{"formula": "zirconium titanium oxide ZrTi5O6", "sg": "P-62m", "xc": "RPA@r²SCAN", "energy of mixing from TiO and ZrO in the P-62m structure [meV/atom]": 25.09}